Simulation summary

[PBE+D3(BJ)] ordered HfS1.5Se0.5 (Cm), 2D sheet, N = 2 layers: hole mass (harmonic mean over directions) = 0.221 m_e
[DFT-PBE] Al2AsP (P21/m): hole mass (harmonic mean over directions) = 0.272 m_e, shear modulus (Hill average) = 38.88 GPa, Young's modulus (Hill average) = 97.66 GPa, highest zone-centre vibration of the computed cell = 414.2 cm⁻¹, energy of mixing from AlP and AlAs in the R-3m structure = 10.37 meV/atom, Poisson's ratio (Hill average) = 0.256
[PBE+D3(BJ)] WSSe (R3m), 2D sheet, N = 2 layers: hole mass (harmonic mean over directions) = 0.996 m_e
[PBE+U] Ti2N2O (Cmc21) (remark: doubtful): hole mass (harmonic mean over directions) = 2.083 m_e
[PBE+D3(BJ)] ordered Sn0.75Ge0.25Se2 (P-3m1), 2D sheet, N = 2 layers (remark: doubtful: the gap is so narrow that the bands may be inverted): hole mass (harmonic mean over directions) = 0.341 m_e
[DFT-PBEsol] Ga3BP4 (P-43m): hole mass (harmonic mean over directions) = 0.325 m_e, shear modulus (Hill average) = 64.76 GPa, Young's modulus (Hill average) = 159.7 GPa, highest zone-centre vibration of the computed cell = 588.5 cm⁻¹, energy of mixing from BP and GaP in the F-43m structure = 131.6 meV/atom, Poisson's ratio (Hill average) = 0.233
[PBE+D3] BaSeS (Cc) (remark: doubtful): hole mass (harmonic mean over directions) = 1.373 m_e
[DFT-PBE] Al2CS (R3m) (remark: doubtful): hole mass (harmonic mean over directions) = 0.485 m_e
[DFT-PBEsol] HfGeSi4N8 (Pm): hole mass (harmonic mean over directions) = 1.263 m_e
[DFT (LDA)] ε-indium(II) selenide (P-6m2), 2D sheet, 1 layer thick: hole mass (harmonic mean over directions) = 3.713 m_e
[PBE+D3(BJ)] Bi2Te2Se (R-3m), sheet, 2 layers: hole mass (harmonic mean over directions) = 0.255 m_e
[LDA (VWN)] WS2 (tungsten(IV) sulfide) (P6_3/mmc), 2D sheet, N = 2 layers: hole mass (harmonic mean over directions) = 0.894 m_e
[rev-vdW-DF2] ordered GeTe0.5Se0.5 (Pmc2_1): hole mass (harmonic mean over directions) = 0.292 m_e, shear modulus (Hill average) = 15.31 GPa, Young's modulus (Hill average) = 38.81 GPa, Poisson's ratio (Hill average) = 0.268
[PBE+D3(BJ)] HfNCl (hafnium chloronitride) (Pmmn), 2D sheet, 1 layer thick: hole mass (harmonic mean over directions) = 0.369 m_e
[DFT-r2SCAN] molybdic anhydride-II (P2_1/m), 2D sheet, 1 layer thick: hole mass (harmonic mean over directions) = 1.169 m_e
[MS2] YLuSi2O7 (C2): hole mass (harmonic mean over directions) = 2.507 m_e
[DFT-PBE] Ba2SrHfTi2O9 (Cmmm) (remark: doubtful): hole mass (harmonic mean over directions) = 1.260 m_e
[DFT-PBE] Na5InSe2S2 (P2_1): hole mass (harmonic mean over directions) = 0.590 m_e
[DFT-PBE] SnSiO4 (Pnc2) (remark: doubtful): hole mass (harmonic mean over directions) = 1.956 m_e
[PBE+D3(BJ)+U] Zn3CdS2Se2 (Fmm2): hole mass (harmonic mean over directions) = 0.312 m_e
[DFT-r2SCAN] Mg2Ge3O8 (C2/m) (remark: doubtful): hole mass (harmonic mean over directions) = 2.558 m_e
[r2SCAN+rVV10] β-plumbous oxide (Pbcm), 2D sheet, 1 layer thick: hole mass (harmonic mean over directions) = 1.552 m_e
[DFT-PBE] Mg6P3BrCl2 (R32) (remark: doubtful): hole mass (harmonic mean over directions) = 0.553 m_e
[DFT-r2SCAN] FeTaO4 (Cmcm): hole mass (harmonic mean over directions) = 3.048 m_e, largest spin moment on one atom = 4.157 μB; vs experiment: FeTaO4 (P42/mnm): ordered moment 2.96 μB (for Fe, 77 K)